First-principles data

Calculations on LuZn₃GaO₆ in R3m with r2SCAN yield an average net Bader charge per Lu atom of 2.18 e, an average net Bader charge per Zn atom of 1.30 e, an average net Bader charge per Ga atom of 1.96 e and an average net Bader charge per O atom of -1.34 e.

Calculations on Cs2PdBr2Cl2 in Cmmm with r2SCAN+rVV10 yield an average net Bader charge per Cs atom of 0.86 e, an average net Bader charge per Pd atom of 0.54 e, an average net Bader charge per Br atom of -0.52 e and an average net Bader charge per Cl atom of -0.60 e.

With r2SCAN+rVV10, we obtain for Cs2Cu2NpSe4 in C2/m an average net Bader charge per Cs atom of 0.77 e, an average net Bader charge per Cu atom of 0.38 e, an average net Bader charge per Np atom of 1.85 e and an average net Bader charge per Se atom of -1.03 e.

With r2SCAN+rVV10, we obtain for K₃SbSe₃S in R3c an average net Bader charge per K atom of 0.81 e, an average net Bader charge per Sb atom of 1.30 e, an average net Bader charge per Se atom of -0.91 e and an average net Bader charge per S atom of -1.00 e.

With r2SCAN, we obtain for Ag₆V₂O₅(AsO₄)₂ in C2/c an average net Bader charge per Ag atom of 0.72 e, an average net Bader charge per V atom of 2.27 e, an average net Bader charge per As atom of 2.79 e and an average net Bader charge per O atom of -1.11 e.

With r2SCAN, we obtain for Cu₂MgO₄ in Pbcm an average net Bader charge per Cu atom of 1.31 e, an average net Bader charge per Mg atom of 1.78 e and an average net Bader charge per O atom of -1.10 e.

Calculations on Ca₂Mg₁₅In₂ in R3̄m with r2SCAN yield an average net Bader charge per Ca atom of 1.33 e, an average net Bader charge per Mg atom of 0.84 e and an average net Bader charge per In atom of -1.71 e.

With r2SCAN, we obtain for LaMgZn in Pmma an average net Bader charge per La atom of 0.98 e and an average net Bader charge per Zn atom of -1.09 e.

With r2SCAN, we obtain for TaNi₂B₂ in I4/mmm an average net Bader charge per Ta atom of 1.71 e, an average net Bader charge per Ni atom of -0.17 e and an average net Bader charge per B atom of -0.69 e.

Calculations on Ba₂Gd(BO₃)₂Cl in P2₁/m with r2SCAN yield an average net Bader charge per Ba atom of 1.63 e, an average net Bader charge per Gd atom of 2.23 e, an average net Bader charge per B atom of 2.40 e, an average net Bader charge per O atom of -1.58 e and an average net Bader charge per Cl atom of -0.83 e.

Calculations on Sr₂Ni₂In₃ in C2/m with r2SCAN yield an average net Bader charge per Sr atom of 1.29 e, an average net Bader charge per Ni atom of -0.73 e and an average net Bader charge per In atom of -0.37 e.

Calculations on CaIrInGa in Cmc2₁ with r2SCAN yield an average net Bader charge per Ca atom of 1.39 e, an average net Bader charge per Ir atom of -1.60 e, an average net Bader charge per In atom of 0.12 e and an average net Bader charge per Ga atom of 0.10 e.

With r2SCAN, we obtain for Ca₂Ga₂Si in C2/m an average net Bader charge per Ca atom of 1.36 e, an average net Bader charge per Ga atom of -0.84 e and an average net Bader charge per Si atom of -1.05 e.

With r2SCAN, we obtain for SrYNpO6 in P-31c an average net Bader charge per Sr atom of 1.70 e, an average net Bader charge per Y atom of 2.23 e, an average net Bader charge per Np atom of 2.90 e and an average net Bader charge per O atom of -1.14 e.

Calculations on AgPdAuO4 in Imma with r2SCAN yield an average net Bader charge per Ag atom of 0.77 e, an average net Bader charge per Pd atom of 1.48 e, an average net Bader charge per Au atom of 1.16 e and an average net Bader charge per O atom of -0.85 e.

Calculations on Cu₂Au₈Ga in C2/m with r2SCAN yield an average net Bader charge per Cu atom of 0.41 e, an average net Bader charge per Au atom of -0.20 e and an average net Bader charge per Ga atom of 0.76 e.

Calculations on NaTbP₄O₁₂ in P2₁/c with r2SCAN yield an average net Bader charge per Na atom of 0.91 e, an average net Bader charge per Tb atom of 2.39 e, an average net Bader charge per P atom of 3.88 e and an average net Bader charge per O atom of -1.57 e.

Calculations on Y₂Pd₉Ag in P4/mmm with r2SCAN yield an average net Bader charge per Y atom of 1.74 e, an average net Bader charge per Pd atom of -0.40 e and an average net Bader charge per Ag atom of 0.16 e.

With r2SCAN+rVV10, we obtain for RbYGeS₃ in P2₁/m an average net Bader charge per Rb atom of 0.83 e, an average net Bader charge per Y atom of 2.02 e, an average net Bader charge per Ge atom of 0.75 e and an average net Bader charge per S atom of -1.20 e.

Calculations on V₂Mn₄Ga₃ in P3̄m1 with r2SCAN yield an average net Bader charge per V atom of 0.60 e, an average net Bader charge per Mn atom of 0.05 e and an average net Bader charge per Ga atom of -0.47 e.

With r2SCAN+rVV10, we obtain for Bi₃AsS₆ in P2₁/m an average net Bader charge per Bi atom of 1.35 e, an average net Bader charge per As atom of 0.89 e and an average net Bader charge per S atom of -0.82 e.

Calculations on Co₃Pt₅ in Cmmm with r2SCAN yield an average net Bader charge per Co atom of 0.66 e and an average net Bader charge per Pt atom of -0.40 e.

With r2SCAN, we obtain for Ca3Cu8Ga3 in C2/m an average net Bader charge per Ca atom of 1.37 e, an average net Bader charge per Cu atom of -0.43 e and an average net Bader charge per Ga atom of -0.23 e.

With r2SCAN, we obtain for VO₂F in Cc an average net Bader charge per V atom of 2.38 e, an average net Bader charge per O atom of -0.84 e and an average net Bader charge per F atom of -0.69 e.